optB88-vdW//rev-vdW-DF2 run on formation of Ti(N(CH3)2)2Cl* and AlClI2* from Ti(N(CH3)2)2Cl2* and AlI2* on the Al termination of Al3Ti(110) (remark: this method puts whole depositions too far uphill) finished: ΔE_rxn (species adsorbed separately) = 0.04 eV
r2SCAN meta-GGA run on amorphous InGaZnO4 of low density (5.24 g/cm³), Ga atom (neighbours O at 1.82, 1.85 and 1.87 Å; nearest metal Zn at 2.81 Å; 1.49 Å from the defect) with the most spin in its sphere at an O vacancy (charge +1; the missing O was bonded to 1 In, 1 Ga and 1 Zn; nearest metals Ga at 1.5 Å, Zn at 2.0 Å, In at 2.4 Å, Zn at 3.0 Å and In at 3.6 Å) (remark: a learned potential made the glass; this form is never the stable one in HSE06) finished: l = 0 component of the spin population in the atom's PAW augmentation sphere = 0.079 electrons, p contribution to the atom's net spin in its projector augmented-wave (PAW) sphere = 0.096 electrons, d-orbital spin population in the atom's PAW sphere = 0.011 electrons
PBE0-D3(BJ) run on gas-phase reaction RuCpEt(CO)2 + H2O → RuCp(OH)(CO)2 + C2H6 (remark: not checked against measurements) finished: enthalpy of reaction at 298 K = 27.3 kJ mol⁻¹, reaction entropy change at 298 K, 1 bar = 10 J/(mol K)
r²SCAN+rVV10//rev-vdW-DF2 run on CHCHCC_ads on ruthenium (10-15) (remark: the same calculation in rev-vdW-DF2 missed its lab check) finished: formation energy (reference species: CH4(g), H2(g)) = 3.93 eV
r²SCAN+rVV10 run on tetragonal (P42/nmc) HfO2 with Y on 12.5% of the cation sites and compensating vacancies on 3.12% of the O sites, with the dopants clustered on neighbouring sites, no external stress, supercell composition Hf28Y4O62 (remark: not checked against measurements) finished: shortest axis of the pseudocubic unit cell = 5.082 Å, second-longest pseudocubic lattice parameter = 5.090 Å, maximum pseudocubic lattice parameter = 5.158 Å
r2SCAN meta-GGA run on cubic CoSi (P2_13), free-standing 0.66 nm thick (100) film, 12 atomic layers, Co/Si termination on both surfaces, each cut 0.87 Å above the next Co/Si layer, ordered O adlayer on the top surface at 5.2 atoms/nm², T = 300 K, transport along the lower-conductance in-plane <100> direction (remark: not checked against measurements; magnetic here, unlike the bulk, perhaps spuriously) finished: ballistic conductance normalised to width = 1.92 G₀/nm, Sharvin conductance per unit area = 0.227 ×10¹⁵ S/m², conductance per unit cross section relative to bulk in the ballistic limit = 3.45, (σ/τ)/(σ/τ)_bulk at equal constant τ = 3.95, percentage of ballistic conductance carried by majority-spin electrons = 57 %
HSE06 hybrid DFT run on wurtzite AlN with In on 16.7% of the cation sites, with the dopants filling whole columns along c, stress-free, Al40In8N48 cell (remark: the same calculation in r2SCAN+rVV10 missed its lab check) finished: high-frequency dielectric constant perpendicular to the c axis = 4.47, ε∞ parallel to c = 4.65
transition-state theory on ωB97M-V//r²SCAN+rVV10 run on hydroxylated m-ZrO2(-111) with 4.5 × 10¹⁴ bridging OH/cm², reaction O-H* + HfCl4 → O-HfCl3* + HCl at a full inhibitor layer of aniline (bound by aniline + OH* → C6H6N* + H2O; 2.3 per nm²), less one molecule per cell,, 1.33 nm² periodic slab, gas held at 10 Pa (remark: not checked against measurements; from a constrained structure, not a true saddle; the separated products may be too high; the true top may be higher; with estimated vibrations) finished: common logarithm of the net per-site reaction rate in s⁻¹ at 150 °C, competition from other reactions ignored = 0.0, common logarithm of the net per-site reaction rate in s⁻¹ at 250 °C, competition from other reactions ignored = 2.5, common logarithm of the net per-site reaction rate in s⁻¹ at 350 °C, competition from other reactions ignored = 3.8